Calculated properties

cubic Cs2NaRhI6 (Fm-3m)
functional: r2SCAN meta-GGA
E_g (r2SCAN, no SOC): 0.85 eV

Li2CeFeH8 (P2/m)
functional: r2SCAN meta-GGA
shortest Fe–H distance: 1.57 Å
shortest Li–H distance: 1.80 Å
shortest Ce–H distance: 2.44 Å

hexagonal Cs3Mo2O6F3 (P6_3/mmc)
functional: r2SCAN meta-GGA
EFG V_zz (Mo): 10.1 ×10²¹ V/m²
asymmetry parameter of the electric field gradient at Mo: 0.00
size of the Mo NMR quadrupolar coupling C_Q: 5.36 MHz
Mo NQR frequency ν_NQR (highest line): 1.61 MHz
EFG V_zz (O): 1.86 ×10²¹ V/m²
asymmetry parameter of the electric field gradient at O: 0.69

orthorhombic LaMgAuAl2 (Imm2)
functional: r2SCAN meta-GGA
stiffness matrix element C44: 49.3 GPa
stiffness matrix element C55: 41.1 GPa
stiffness matrix element C66: 45.0 GPa

orthorhombic Ba2PaO3N (Immm)
functional: r2SCAN meta-GGA
formation energy relative to the convex hull: 0.0 meV per atom
cohesion energy: 6.32 eV atom⁻¹
crystal density: 7.09 g cm⁻³
formation energy with SOC: -2.935 eV atom⁻¹

monoclinic ordered Sr0.2Ca0.8O (C2/m)
functional: r2SCAN meta-GGA
E(VB) − E(VB−1): 0.00 eV

trigonal CaAl2Ge2 (P-3m1)
functional: r2SCAN meta-GGA
size of the Al NMR quadrupolar coupling C_Q: 1.08 MHz
Al NQR frequency ν_NQR (highest line): 0.324 MHz
EFG V_zz (Ge): 0.46 ×10²¹ V/m²
asymmetry parameter of the electric field gradient at Ge: 0.00
size of the Ge NMR quadrupolar coupling C_Q: 2.19 MHz
Ge NQR frequency ν_NQR (highest line): 0.366 MHz

orthorhombic PbLuCuSeS2 (Cmcm)
functional: r2SCAN meta-GGA
EFG V_zz (Cu): 2.98 ×10²¹ V/m²
asymmetry parameter of the electric field gradient at Cu: 0.77
size of the Cu NMR quadrupolar coupling C_Q: 15.9 MHz
Cu NQR frequency ν_NQR (highest line): 8.69 MHz
EFG V_zz (Se): -10.5 ×10²¹ V/m²
asymmetry parameter of the electric field gradient at Se: 0.34

C10H10Br2Cl4CoN2 (P-1)
functional: r2SCAN+rVV10
2p-projected electron count per N site in the occupied bands: 2.8
occupied N 2p band centre relative to the VBM: -7.33 eV
1s-projected electron count per H site in the occupied bands: 0.6
occupied H 1s band centre relative to the VBM: -7.16 eV
3d-projected electron count per Co site in the occupied bands: 7.3
occupied Co 3d band centre relative to the VBM: -2.10 eV

trigonal KBaVCl6 (P-31c)
functional: r2SCAN+U+rVV10
magnetization: 0.087 T

monoclinic Cs8O3I2 (C2/m)
functional: r2SCAN+rVV10
average Bader volume of Cs: 40.0 Å^3
average Bader volume of O: 19.9 Å^3
average Bader volume of I: 62.6 Å^3

triclinic Y4(Te4O10)(SO4)4 (P-1)
functional: r2SCAN with spin–orbit coupling
SOC-induced valence-band spin splitting: 0.00 meV
k-linear spin-splitting coefficient of the valence band: 0.00 eV Å
conduction band spin-splitting energy: 0.00 meV
coefficient α of the linear-in-k spin splitting in the conduction band: 0.00 eV Å